Simulation summary

Task: estimate the r2SCAN result for the (100) surface of MgGa (I41/a) (another cut).
Answer: E_vac − EF 4.1 eV

Task: estimate the r2SCAN result for Sr2PdAs2(100) surface (Immm, No. 71).
Answer: E_vac − EF 2.0 eV

Q: What does PBE give for MgZn2-type YTc2(0001) surface?
A: The E_vac − EF is 2.7 eV.

Task: estimate the PBE result for RbSr4Ge5(010) surface (Cmcm, No. 63).
Answer: E_vac − EF 1.5 eV

Task: estimate the r2SCAN+rVV10 result for AcPtSn(100) surface (P21/c, No. 14).
Answer: E_vac − EF 3.6 eV

Q: What does r2SCAN give for Ag3Hg3Sn4O12(0001) surface (P-62m, No. 189)?
A: The E_vac − EF is 6.4 eV.

Task: estimate the r2SCAN result for Zr2Si2AsTe(001) surface (P4/nmm, No. 129).
Answer: E_vac − EF 4.9 eV

Task: estimate the r2SCAN result for HoIrGa(210) surface (Pnma, No. 62).
Answer: E_vac − EF 3.7 eV

Q: What does r2SCAN give for La2Hf5Be12(0001) surface (R-3m, No. 166)?
A: The E_vac − EF is 2.7 eV.

Q: What does PBE give for KPa4Sb5(0001) surface (R-3m, No. 166)?
A: The E_vac − EF is 1.3 eV.

Task: estimate the r2SCAN result for diplatinum silicide(100) surface (Pnma, No. 62).
Answer: E_vac − EF 5.3 eV
In experiments on Pt2Si (I4/mmm), the work function is 5.6 eV (approximate mid-value of reported values).

Task: estimate the r2SCAN+rVV10 result for the (112) surface of LaSbS (I4/mmm).
Answer: E_vac − EF 3.4 eV

Task: estimate the r2SCAN+rVV10 result for beta-thorium disilicide(11-20) surface.
Answer: E_vac − EF 3.8 eV

Task: estimate the r2SCAN result for BaAuSi(011) surface (Immm, No. 71).
Answer: E_vac − EF 2.4 eV

Task: estimate the PBE result for platinum monoboride(10-11) surface (P63/mmc, No. 194).
Answer: E_vac − EF 5.1 eV

Task: estimate the r2SCAN+rVV10 result for Ca3La8N9H2(1-13) surface (P-1, No. 2).
Answer: E_vac − EF 2.1 eV

Task: estimate the PBE result for Zr2Ir(110) surface (I4/mmm, No. 139).
Answer: E_vac − EF 3.8 eV

Q: What does r2SCAN+rVV10 give for BaPtBe(100) surface (Cmce, No. 64)?
A: The E_vac − EF is 1.8 eV.

Task: estimate the r2SCAN result for the (210) surface of TiP2 (Pnma) (another cut).
Answer: E_vac − EF 4.8 eV

Q: What does PBE give for ThIr3(221) surface (Pm-3m, No. 221)?
A: The E_vac − EF is 3.9 eV.

Task: estimate the PBE result for L10 CuAu(110) surface.
Answer: E_vac − EF 4.9 eV

Q: What does PBE give for RbBaPt4(110) surface (F-43m, No. 216)?
A: The E_vac − EF is 2.8 eV.

Task: estimate the r2SCAN+rVV10 result for K3Au5In(001) surface (Imma, No. 74).
Answer: E_vac − EF 3.3 eV

Q: What does r2SCAN+rVV10 give for Pt2TiSn(111) surface (Fm-3m, No. 225)?
A: The E_vac − EF is 4.8 eV.